r²SCAN run on Ca10Sb4O3 (I4/mmm) finished: L* value = 52, color coordinate a* = -3, CIELAB b* = -15, chroma (C*_ab) = 15
r²SCAN run on Ag2ScTi2S6 (P-31m) finished: normalized first moment of the occupied S 3p projected density of states about E_F = -3.94 eV
r²SCAN run on Rh3Lu5 (P6_3/mcm) finished: heat of formation = -0.8 eV per atom
r2SCAN+U shifted to the HSE06 gap run on Cr2Ra2KF11 (I4/mmm) finished: absorption threshold for vertical transitions at α = 1 μm⁻¹ = 6.88 eV, theoretical onset–gap separation (E_onset − E_gap) = 1.03 eV, absorption threshold for vertical transitions at α = 10 μm⁻¹ = 6.91 eV, α_direct at λ = 589 nm = 0.00 per μm, ideal PCE at 0.5 μm absorber thickness (direct transitions only) = 0.0 %
r²SCAN run on Ce5N4F (C2/m) finished: maximum ρλ over the transport axes = 33.9 ×10⁻¹⁶ Ω m²
r²SCAN run on fcc Fe (Fm-3m) finished: avg. Bader vol. (Fe) = 12.1 Å3
r2SCAN+rVV10 run on GeAsTe3 (P2_1/m) finished: mean Bader charge on germanium atoms = 0.43 e, mean Bader charge on arsenic atoms = 0.18 e, mean Bader charge on tellurium atoms = -0.20 e
r²SCAN run on β-TiBa2O4 finished: m_e* at 14° from the ab-plane normal = 0.77 m0, conduction-band effective mass at 14° from the a axis = 1.4 m0, electron effective mass along [010] = 2.2 m0